DFT results

DFT (r2SCAN) run on LaMn₃AlN₄ in #25 finished: magnetic moment per atom = 0.1 Bohr magnetons per atom
DFT (r2SCAN) run on CaPt₃P₂F₂ in #194 (remark: the magnetic order is undecided) finished: magnetic moment per atom = 0.1 Bohr magnetons per atom
DFT (r2SCAN) run on Mg₄VO₅ in #139 finished: magnetic moment per atom = 0.0 Bohr magnetons per atom
DFT (r2SCAN) run on SrGa₂GeN₄ in #36 finished: magnetic moment per atom = 0.0 Bohr magnetons per atom